{"compound": "titanium dioxide (TiO2)", "space_group": "Pbcn, no. 60", "method": "r²SCAN, averaged at 300 K, over all directions", "avg. mh* [m_0]": 3.53, "measured": "TiO2 (anatase, I41/amd): hole mass 0.8 m_e"}
{"compound": "C2Lu2SnTa", "space_group": "P63/mmc, no. 194", "method": "r²SCAN", "atomic volume [Å^3/atom]": 16}
{"compound": "CdNa2O2", "space_group": "I4/mmm, no. 139", "method": "r²SCAN", "bulk modulus K [GPa]": 50}
{"compound": "Ba3H18K4Li2Mg3", "space_group": "P-3m1, no. 164", "method": "r²SCAN", "ΔEf [eV/atom]": -0.4}
{"compound": "Co9I25Ni5Si13Y26", "space_group": "R3, no. 146", "system": "(0001) slab", "method": "RPBE", "*CO adsorption energy ΔE from RPBE [eV]": -1.49}
{"compound": "α-Bi4Rh", "system": "(100) slab", "method": "r²SCAN+rVV10", "work function φ [eV]": 3.9}
{"compound": "Ca2Cd2P2Se", "space_group": "R-3m, no. 166", "method": "DD-RSH-CAM with spin-orbit coupling", "calculated band gap [eV]": 2.2}
{"compound": "CaLi2Mg2N2O", "space_group": "R-3m, no. 166", "method": "HSE06", "calculated band gap [eV]": 3.3}
{"compound": "BeSiP2", "space_group": "R32", "method": "HSE06", "ΔEf [eV/atom]": -0.2}
{"compound": "Nd7O24Ru8Th", "space_group": "Pm, no. 6", "method": "r²SCAN", "ΔEf [eV/atom]": -2.4}
{"compound": "P3S6Tm7", "space_group": "P-31m, no. 162", "system": "(2-1-12) slab, against: TiO2", "method": "band alignment in G0W0 (on r²SCAN's bands)", "remark": "4f levels left out", "G0W0 ionization potential [eV]": 5.49, "electron affinity from one-shot GW [eV]": 4.10, "G0W0 hole injection barrier from rutile TiO2 [eV]": -2.67, "lowest carrier injection barrier from rutile-phase TiO2 in one-shot GW [eV]": -2.67}
{"compound": "Na2Se2O5", "space_group": "P21/m", "method": "r²SCAN", "atomic volume [Å^3/atom]": 15}